* Si-substituted HfO2 with the tetragonal P42/nmc structure and an Si cation fraction of 3.12%, zero external stress, random alloy modelled by one Hf31SiO64 SQS: r²SCAN+rVV10 effective coordination number of Si 4.0, average bond length of Si 1.675 Å, effective coordination number of Hf 6.5, average bond length of Hf 2.130 Å, effective coordination number of O 3.1, average bond length of O 2.102 Å
* β-Ga2O3(010) slab in vacuum (5 cation layers, bulk space group C2/m), hkl relative to a 12.2 Å × 3.0 Å × 5.8 Å cell, unpassivated: r²SCAN on r²SCAN+rVV10 geometries (remark: not checked against measurements; it may have no barrier to the lower form; only metastable) surface formation energy (mean of both faces) 1.74 J m-2, energy relative to the bulk β (C2/m) phase 749.9 meV per cation, magnitude of the vacuum potential step across the slab 0.78 eV
* [TaF4(OH)(H2O)] in aqueous solution, octahedral structure, 2S + 1 = 1: ωB97M-V/SMD//B3LYP-D4 with no outer waters lowest Ta–F WBI 0.69, maximum Ta–F bond order (Wiberg) 0.71, Wiberg index for the tantalum–hydroxide bond 1.16, Wiberg index of the tantalum–water bond 0.33
* AlN(0001), with NH2 on three in four of the top Al atoms and NH3 on the rest, after replacing 9.0 NH2 per nm² by Cl, reaction NH2(surface) + HCl(g) → Cl(surface) + NH3(g), 1.00 nm² cell: rev-vdW-DF2//r²SCAN+rVV10 (remark: not checked against measurements; the polar slab has an unscreened field) integral reaction energy at this coverage, averaged from zero coverage -0.67 eV, average ΔE of reaction over the coverage range from 6.0 per nm² to the present coverage -0.34 eV
* the gas-phase dissociation SiH2(PH3) → SiH2 + PH3: ωB97M-V//ωB97X-D3(BJ) (remark: not checked against measurements) BDE at 0 K 0.92 eV
* amorphous Si3N4 with 4.3 NH2 and 4.3 NH per nm², reaction N-H* + MoCl5 → N-MoCl4* + HCl at a full inhibitor layer of HCOOH (bound by HCOOH + NH2* → CHO2* + NH3; 4.3 per nm²), less one molecule per cell,, 1.16 nm² cell: rev-vdW-DF2//r²SCAN+rVV10 (remark: not checked against measurements; its edge-sharing tetrahedra may be unusually reactive; one patch of a glass that a learned potential made; the slab has a lower form) ETS − E(separated reactants) 0.17 eV, Ea from the adsorbed state 1.29 eV, transition-state destabilization by the inhibitor (positive if raised), inhibited minus uninhibited surface at their respective best sites 1.01 eV, reaction energy to the adsorbed products, relative to the separated reactants -1.06 eV, reaction energy including product desorption, relative to the separated reactants -0.69 eV
* alpha-Al2O3 (R-3c, #167), Zn_Al–V_O complex, charge state +1: r2SCAN meta-GGA (remark: such values missed their lab check, which had only other elements) initial-state chemical shift of the aluminum 2p binding energy for one atom 2.4 Å from the centre of the defect, referenced to the perfect lattice 0.55 eV, initial-state chemical shift of the aluminum 2p binding energy for one atom 2.7 Å from the centre of the defect, referenced to the perfect lattice 0.75 eV, initial-state chemical shift of the aluminum 2p binding energy for one atom 2.9 Å from the centre of the defect, referenced to the perfect lattice 0.71 eV, initial-state chemical shift of the aluminum 2p binding energy for one atom 3.2 Å from the centre of the defect, referenced to the perfect lattice 0.16 eV
* amorphous 2:1:1 indium-gallium-zinc oxide, O atom (of a hydroxyl; neighbours In at 2.24 Å (which has 5 O), In at 2.35 Å (6 O), In at 2.48 Å (4 O); H at 0.968 Å; 0.97 Å from the defect) at interstitial H (charge -1; as a hydroxyl; nearest metals In at 2.7 Å, In at 2.8 Å, In at 2.9 Å, Ga at 2.9 Å and Ga at 2.9 Å): r2SCAN meta-GGA (remark: such values missed their lab check; a learned potential made the glass; metals trap two of the electrons, and in HSE06 such forms are almost never as stable as charge +1; includes a lasting rearrangement of the glass) ¹⁷O QCC (C_Q) -6.23 MHz, quadrupolar asymmetry parameter ηQ 0.68
* the reaction Co(CO)3(NO)(g) + 3/2 Al(CH3)2Cl(g) → CoAl(s) + 1/2 AlCl3(g) + HCN(g) + 4 CO(g) + 2 H2(g) + CH4(g): r²SCAN+rVV10//rev-vdW-DF2 (remark: this method missed its lab check, putting depositions too far uphill) reaction energy without zero-point or thermal corrections 2.84 eV, free energy change of the reaction at 200 °C, 1 bar of each gas -1.17 eV, free energy change of the reaction at 300 °C, 1 bar of each gas -1.88 eV, free energy change of the reaction at 400 °C, 1 bar of each gas -2.59 eV
* gaseous RhCl: PBE0-D3(BJ) (remark: spin-orbit coupling is treated only roughly) energy of the broken-symmetry singlet relative to the triplet 27.8 kJ/mol
* isolated neutral Mn–Pt diatomic system, lowest-energy spin-unrestricted solution found: scalar-relativistic r²SCAN ⟨S²⟩(R = 1.3 Å) 0.75, ⟨S²⟩(R = 1.4 Å) 8.77, ⟨S²⟩(R = 1.5 Å) 8.79, ⟨S²⟩(R = 1.6 Å) 8.80, ⟨S²⟩(R = 1.8 Å) 8.81, ⟨S²⟩(R = 2 Å) 8.83
* amorphous InZnO_x (In/Zn = 1/1), O atom (bonded to 3 In and 1 Zn; 3.02 Å from the defect) at interstitial H (charge -1; as H on metal; nearest metals Zn at 1.6 Å, In at 2.1 Å, In at 2.3 Å, Zn at 2.6 Å and Zn at 3.1 Å): HSE06 on r²SCAN geometries (remark: such values missed their lab check; a learned potential made the glass; usually not the lowest form at this charge; includes a lasting rearrangement of the glass) ¹⁷O QCC (C_Q) 2.06 MHz